First-principles data

Q: What does HSE06 hybrid DFT give for monoclinic MgZn2AsClI2 (space group Pm, No. 6) (remark: doubtful: it includes the strain energy of another functional's geometry)?
A: The enthalpy of mixing ΔH_mix from the Pm end members Zn3AsClI2 and Mg3AsClI2 is -39.01 meV/atom.